Computed values

* PbSnS2 (Imma): DFT (PBEsol) formation energy -0.51 eV/atom
* Y3Sc2InN6 (P2/m), -0.75% uniaxial strain along [100]: DFT (PBE) hole mass (harmonic mean over directions) 0.483 m_e, energy relative to the unstrained cell 0.694 meV/atom, uniaxial stress, positive in tension -2.142 GPa